Computed values

## 2H-NbSe<sub>2</sub>, +1% biaxial strain in the (0001) plane
GFN1-xTB (tight binding) results
remark: doubtful: it relaxed to a cell whose proportions differ from the given one's by over 8%
electronic DOS in a window of about ±0.2 eV centered on the Fermi energy: 1.496 states/eV per atom
strain energy E<sub>s</sub>: 1.517 meV/atom
mean in-plane stress (negative in compression): 1.068 GPa

## HfOs (space group Pm-3m)
WC results
electronic DOS in a window of about ±0.2 eV centered on the Fermi energy: 0.179 states/eV per atom

## tetragonal ThOs<sub>2</sub>Si<sub>2</sub> (space group I4/mmm), -1.5% uniaxial strain along [001]
optB88-vdW results
electronic DOS in a window of about ±0.2 eV centered on the Fermi energy: 0.496 states/eV per atom

## rutile VO2 (space group P42/mnm), -2.4% biaxial strain in the (110) plane
PBEsol results
electronic DOS in a window of about ±0.2 eV centered on the Fermi energy: 0.531 states/eV per atom
spin polarization near E<sub>F</sub>: 59.43 %
largest on-site spin moment: 0.733 Bohr magnetons
mean in-plane stress (negative in compression): -16.34 GPa

## Pb2HfNbO6 (space group P4/mmm), +1.5% biaxial strain in the (001) plane
optB88-vdW results
remark: doubtful: the cell isn't fully relaxed
electronic DOS in a window of about ±0.2 eV centered on the Fermi energy: 0.397 states/eV per atom
strain energy E<sub>s</sub>: 6.646 meV/atom
mean in-plane stress (negative in compression): 4.581 GPa

## cubic CuPtMn<sub>2</sub> (space group F-43m)
AM05 results
remark: not the ground state; doubtful
electronic DOS in a window of about ±0.2 eV centered on the Fermi energy: 0.594 states/eV per atom
spin polarization near E<sub>F</sub>: 27.42 %

## monoclinic IrPd<sub>2</sub>Au<sub>3</sub> (space group C2/m), -2.4% biaxial strain in the (100) plane, other dimensions held
BLYP results
electronic DOS in a window of about ±0.2 eV centered on the Fermi energy: 0.921 states/eV per atom
strain energy E<sub>s</sub>: 19.72 meV/atom
mean in-plane stress (negative in compression): -8.207 GPa

## B2 TaRu
PW91 results
electronic DOS in a window of about ±0.2 eV centered on the Fermi energy: 1.440 states/eV per atom
average Fermi velocity: 3.305 10⁵ m/s

## WTe<sub>2</sub>, sheet, +0.75% biaxial strain in its plane
PBE results
electronic DOS in a window of about ±0.2 eV centered on the Fermi energy: 0.144 states/eV per atom
strain energy E<sub>s</sub>: 1.636 meV/atom
mean normal membrane stress (tension positive): 0.928 N/m

## orthorhombic ordered W<sub>0.5</sub>Mo<sub>0.5</sub> (space group Cmmm)
PBEsol+SOC results
electronic DOS in a window of about ±0.2 eV centered on the Fermi energy: 0.531 states/eV per atom
average Fermi velocity: 7.460 10⁵ m/s

## cubic TmNiAs (space group F-43m), on the lattice of TmNiSb
WC results
remark: doubtful: the cells may be in different spin or electronic states, so their differences needn't come from the stated change
electronic DOS in a window of about ±0.2 eV centered on the Fermi energy: 3.341 states/eV per atom
average Fermi velocity: 0.554 10⁵ m/s
spin polarization near E<sub>F</sub>: -87.80 %
largest on-site spin moment: 1.615 Bohr magnetons

## tetragonal Ti<sub>3</sub>Hf<sub>2</sub>C<sub>2</sub>N<sub>3</sub> (space group I4/mmm), +1.6% biaxial strain in the (001) plane
PBE results
electronic DOS in a window of about ±0.2 eV centered on the Fermi energy: 0.371 states/eV per atom
strain energy E<sub>s</sub>: 8.988 meV/atom
mean in-plane stress (negative in compression): 8.220 GPa